Computed values

We ran hybrid DFT (HSE06) on Sn2Se2S [Pm] and found that its density of electronic states g(E) within roughly 0.4 eV on either side of the Fermi level is 0.358 states/eV per atom.

When ZrMoSe4 [Pmmn] (at the lattice parameters of ZrMoS4) is calculated with hybrid DFT (HSE06), the density of electronic states g(E) within roughly 0.4 eV on either side of the Fermi level is 0.318 states/eV per atom.

When Mg6Tl2N [Fm-3m] is calculated with optPBE-vdW, the density of electronic states g(E) within roughly 0.4 eV on either side of the Fermi level is 0.389 states/eV per atom.

When Ag3AuAl [Cm] is calculated with HISS, the density of electronic states g(E) within roughly 0.4 eV on either side of the Fermi level is 0.232 states/eV per atom and the enthalpy of mixing ΔH_mix from the I4/m end members Au4Al and Ag4Al is -29.70 meV per atom.

When Ta10NbV [C2/m] is calculated with DFT (r2SCAN), the density of electronic states g(E) within roughly 0.4 eV on either side of the Fermi level is 1.324 states/eV per atom.

We ran DFT (PBEsol) on ordered Cd0.75Hg0.25SbAs [R3m] (biaxial ε∥ = +3%, (0001) plane) and found that its density of electronic states g(E) within roughly 0.4 eV on either side of the Fermi level is 0.398 states/eV per atom and its average of the two in-plane principal stresses (tension taken as positive) is 2.076 GPa.

We ran BEEF-vdW on NiBiTe [P3m1] and found that its density of electronic states g(E) within roughly 0.4 eV on either side of the Fermi level is 0.494 states/eV per atom.

When ordered PdNi2Zn0.5Cd2.5 [I4/mmm] (3 GPa) is calculated with DFT (r2SCAN), the density of electronic states g(E) within roughly 0.4 eV on either side of the Fermi level is 0.385 states/eV per atom.

We ran WC on RuSn2 [I4/mcm] and found that its density of electronic states g(E) within roughly 0.4 eV on either side of the Fermi level is 0.681 states/eV per atom.

When Cu3ZnO4 [P-43m] is calculated with WC, the density of electronic states g(E) within roughly 0.4 eV on either side of the Fermi level is 0.933 states/eV per atom.

We ran BEEF-vdW on TiAl2 [P6_3/mmc] (at the lattice parameters of ScAl2) (remark: doubtful: the average over energy may be far from the value at the Fermi level itself, and can even change the other way) and found that its density of electronic states g(E) within roughly 0.4 eV on either side of the Fermi level is 0.603 states/eV per atom.

When YNi4Sn [Cmmm] is calculated with DFT-LDA, the density of electronic states g(E) within roughly 0.4 eV on either side of the Fermi level is 0.783 states/eV per atom.